DFT results

| Compound | Case | Theory | Remark | Result |
|---|---|---|---|---|
| Si(100)(2×1) with two H atoms per dimer (one on each Si) | etch step (*Si)2(*SiH)CF + HF(g) → (*Si)2CHF + *SiHF (HF breaking the C-Si dimer bond; C in place of the reacting Si atom), 1.18 nm² slab model | HSE06-D3(BJ)//r2SCAN+rVV10 | its k-points omit Γ, so the gap may be too wide | calculated E$_{gap}$ (thin slab, incl. surface states, before reaction) 2.06 eV; HOMO level of the slab before the etch step (E$_{vac}$ = 0) -5.70 eV; vacuum-referenced lowest unoccupied eigenvalue of the slab prior to the step -3.64 eV; calculated electronic gap of the thin slab model at the TS geometry, counting surface states 1.84 eV; calculated electronic gap of the thin slab model with surface-bound products, counting surface states 2.15 eV |
| hydroxylated α-quartz SiO$_{2}$(0001) (9.7 geminal silanols/nm²) | etch step (*O)2SiF2 + H2O(g) + H2O(g) → (*O)SiF2(OH) + *OH + H2O(g) (H2O breaking the Si-O back bond, with a second H2O as the proton's relay), 1.44 nm² slab model | HSE06-D3(BJ)//r2SCAN+rVV10 | - | calculated E$_{gap}$ (thin slab, incl. surface states, before reaction) 7.41 eV; HOMO level of the slab before the etch step (E$_{vac}$ = 0) -9.11 eV; vacuum-referenced lowest unoccupied eigenvalue of the slab prior to the step -1.70 eV; calculated electronic gap of the thin slab model at the TS geometry, counting surface states 7.33 eV; calculated thin-slab E$_{gap}$ incl. surface states after reaction and desorption of any volatile product 7.46 eV; position of the slab's highest occupied electronic level after the step and loss of any gaseous product (vacuum level set to zero) -9.12 eV |
| bare β-Si3N4(0001) | etch step *NH + HF(g) → F (on 1 Si) + *NH-H (HF splitting its H-F bond; once the site has reacted with 1 HF), 1.50 nm² cell | HSE06-D3(BJ)//r2SCAN+rVV10 | the surface is metastable, as it has a lower form | calculated E$_{gap}$ (thin slab, incl. surface states, before reaction) 3.70 eV; HOMO level of the slab before the etch step (E$_{vac}$ = 0) -6.75 eV; vacuum-referenced lowest unoccupied eigenvalue of the slab prior to the step -3.05 eV; calculated electronic gap of the thin slab model with surface-bound products, counting surface states 3.46 eV |